Simulation summary

Calculations on the fourth transition state in the aqueous cleavage of the Zr-O bond of Zr(OH)F2-OZr(OH)3 (a cluster model of ZrO2) by H2O2 (keeping its O-O bond) (3 further explicit waters, etchant at 1 mol/L, a path on which the metal first binds the new group; at this point: Zr-O breaks) with ωB97M-V/SMD//B3LYP-D4 yield a WBI of the Zr–O bond to the leaving group of 0.09, an intrinsic atomic orbital partial charge on the central zirconium atom of 1.79 e and a q_IAO(leaving O) of -0.84 e.
Calculations on the initial intermediate in aqueous-phase Zr–O bond breaking by HF in the Zr(OH)₃–OZr(OH)₃ cluster model of ZrO₂ (4 further explicit waters, etchant at 1 mol/L, a path on which the metal first binds the new group; at this point: with the bond whole and a new group other than water on the metal) with ωB97M-V/SMD//B3LYP-D4 yield a WBI of the Zr–O bond to the leaving group of 0.80, an intrinsic atomic orbital partial charge on the central zirconium atom of 1.73 e, a q_IAO(leaving O) of -0.83 e and a Wiberg bond order of the new Zr–F bond of 0.66.